1. pristine p(2×2)-reconstructed Ge(100) with buckled dimers, O atom (bonded to 2 O) of intact adsorbed O3, coverage 0.78 per nm²: HSE06 ΔSCF on r2SCAN+rVV10 geometries (remark: at best metastable, as a reacted form is lower; less sure, as electrons probably drifted into a level that the hole pulls down) O 1s binding energy (referenced to the vacuum level of the adsorbate-free surface, calibrated to one measured line) 538.01 eV
2. Pd_3/(2×1)-O/W(110) (θ_O = 0.5 ML, O at 3-fold hollow sites), lowest flat-lying form: r2SCAN+rVV10 r_min(Pd-Pd) within the cluster 2.78 Å, closest contact with a surface W atom 2.59 Å, net Bader charge of the cluster -0.90 e, Σm_Hirshfeld over the cluster atoms (spin only) 0.0 μ_B, adhesion energy from a single-point free-cluster reference at the supported geometry (positive if bound) 10.75 eV
3. subsurface interstitial H under the Mo/Si-terminated tetragonal MoSi2(110) surface, the most weakly bound atom of an adsorbed layer of 9.3 H atoms/nm² (5 per cell), with the others left on the surface, most stable site 2.15 to 4.3 Å deep: BEEF-vdW on rescaled rev-vdW-DF2 geometries (remark: the same calculation in rev-vdW-DF2 missed its lab check on pure metals; reference state: metastable, as a structure with two adatoms bonded lies lower) energy relative to adsorbed H 1.28 eV
4. AlCl3 on Al-terminated RuAl(100) with 13.0 F atoms per nm² preadsorbed, 1.07 nm² cell: RPBE//rev-vdW-DF2 (remark: the same calculation in rev-vdW-DF2 missed its lab check on clean surfaces; the surface itself rearranges; the layer rearranges into a higher form than its reference, and a lower one may exist; it binds differently on the clean surface) weakening of adsorption relative to the clean surface (positive if weaker) 1.44 eV
5. diffusion of the pair of substitutional S and a vacancy on Si sites along the Σ11 (113)[1-10] symmetric tilt grain boundary in fluorite NiSi2: r²SCAN (remark: not checked against measurements) segregation energy of the defect from the NiSi2 lattice interior (negative = trapped at the boundary) -1.37 eV
6. hydroxylated wurtzite ZnO(0001) surface with 5.6 OH per nm² in bridge sites, Cl atom (bonded to B) of intact adsorbed BCl3, coverage 0.92 per nm²: r2SCAN ΔSCF on r2SCAN+rVV10 geometries (remark: not checked against measurements; the slab has an unscreened polarization field; at best metastable, as a reacted form is lower; a bond of the surface opens) Cl 2p3/2 core-level shift (CLS) from the line of Cl bound to B in gas-phase BCl3 -4.77 eV, Cl 2p3/2 CLS in the initial-state approximation, relative to Cl bonded to B in isolated BCl3 molecules -3.48 eV, core-hole screening part of the Cl 2p3/2 CLS relative to Cl bonded to B in an isolated BCl3 molecule -1.29 eV
7. gas-phase dissociative ionization e⁻ + AlCl2(hmds) → AlCl(hmds) + Cl⁺ + 2 e⁻, hmds: bis(trimethylsilyl)amido: PBE0-D3(BJ)//ωB97X-D3(BJ) (remark: not checked against measurements) thermochemical threshold E_th(0 K) 18.02 eV
8. theta-Al2O3 (C2/m), interstitial H next to interstitial H, charge -1, spin 1/2, about C1 symmetry, nucleus: O with 4 Al at 1.83 to 2.01 Å, 2.24 Å from the atom with the most spin: r2SCAN on HSE06 geometries (remark: this charge is never the stable one) ¹⁷O quadrupolar coupling constant C_Q -0.96 MHz, integrated spin magnetization in the atom's Voronoi volume 0.030 electrons